{"compound": "chlorinated HfO2(-111) (monoclinic) with 2.3 terminal Cl and 6.9 bridging Cl per square nanometre", "system": "one impact of a neutral 15 eV Ar atom, incident along the normal, aimed at a point 0.1 Å from the highest Hf atom, on a line that passes 0.10 Å from Hf at the top and 1.27 Å from O 1.5 Å below the top, slab at 0 K", "method": "RPBE molecular dynamics", "remark": "not checked against measurements; one trajectory, not a mean", "max. Ar depth relative to the highest host atom (positive below, negative above) [Å]": -1.76, "maximum recoil energy of any slab atom [eV]": 2.98}
{"compound": "bare (0001) face of Ru", "system": "one impact of a neutral 50 eV Ar atom, normal incidence, impact parameters 1.49 Å and 1.54 Å to two topmost Ru atoms, T = 0 K", "method": "r2SCAN molecular dynamics", "remark": "one trajectory, not a mean", "max. Ar depth relative to the highest host atom (positive below, negative above) [Å]": 1.77, "distance of closest approach between the projectile and any Ru atom [Å]": 1.62, "largest kinetic energy acquired by a recoiling Ru atom of the target [eV]": 5.99}
{"compound": "F-covered α-cristobalite SiO2(101) (4.9 F atoms/nm²)", "system": "one impact of a neutral 25 eV Ar atom, perpendicular incidence, target point 0.1 Å from the highest Si, line 0.72 Å from F lying 1.3 Å above the top and 0.10 Å from Si lying 0.1 Å below the top, substrate at 0 K", "method": "r2SCAN molecular dynamics", "remark": "one trajectory, not a mean", "max. Ar depth relative to the highest host atom (positive below, negative above) [Å]": -1.26, "distance of closest approach between the projectile and any F atom [Å]": 1.62, "distance of closest approach between the projectile and any O atom [Å]": 1.95, "distance of closest approach between the projectile and any Si atom [Å]": 2.11, "largest kinetic energy acquired by a recoiling Si atom of the target [eV]": 2.32, "largest kinetic energy acquired by a recoiling O atom of the target [eV]": 2.03}